Computed values

Q: What does PET-OMAD-S (machine-learned potential) give for CaY3Pt4Mg2 intermetallic (space group C2)?
A: The Hill shear modulus is 34.66 GPa, the Young's modulus (Voigt–Reuss–Hill average) is 92.56 GPa, the ν_VRH is 0.335, the speed of sound (longitudinal, polycrystalline) is 3.951 km/s, the v_t (polycrystal) is 1.967 km/s and the elastic Debye temperature θ_D is 238.0 K.

Q: What does DFT-HSE06 give for AlBCu2S4 (space group I-4) (-0.8% biaxial strain in the (001) plane)?
A: The lattice constant a is 5.126 Å, the unit-cell parameter c is 9.890 Å, the D_calc is 3.746 g/cm^3, the avg. NN distance r_NN is 2.070 Å, the min. Cu–1NN distance is 2.286 Å and the longest center-to-vertex distance in the Cu coordination polyhedron is 2.335 Å.